Computed values

r²SCAN+rVV10 gives the short-circuited Pt/PbTiO3/Pt heterostructure (tetragonal P4mm film, all layers (001)-oriented) (16 cation planes thick, ending in TiO2 below and PbO above, fcc Pt strained to fit the film, abrupt single-domain model, polarized toward the top interface, planes counted from the interface that the polarization points away from) (remark: not checked against measurements) an out-of-plane polar cation–anion displacement δz in cation plane 13 of 0.35 angstrom, an out-of-plane polar cation–anion displacement δz in cation plane 14 of 0.49 angstrom, an out-of-plane polar cation–anion displacement δz in cation plane 15 of 0.35 angstrom and an out-of-plane polar cation–anion displacement δz in cation plane 16 of 0.51 angstrom. r²SCAN+rVV10 predicts that a RhAl(001)/PbTiO3(001)/RhAl(001) capacitor (P4mm film, Rh-terminated electrodes) under short-circuit boundary conditions (16 cation planes thick, ending in TiO2 below and PbO above, CsCl-type RhAl strained to fit the film, abrupt single-domain model, polarized away from the top interface, planes counted from the interface that the polarization points away from) (remark: not checked against measurements; the electrode is strained by up to 7.8%) has an out-of-plane polar cation–anion displacement δz in cation plane 13 of 0.33 angstrom, an out-of-plane polar cation–anion displacement δz in cation plane 14 of 0.25 angstrom, an out-of-plane polar cation–anion displacement δz in cation plane 15 of 0.29 angstrom and an out-of-plane polar cation–anion displacement δz in cation plane 16 of 0.24 angstrom.